Calculations on C14 HfMn2 [P63/mmc] with r²SCAN yield a spin moment at the Mn site of 3.20 Bohr magnetons.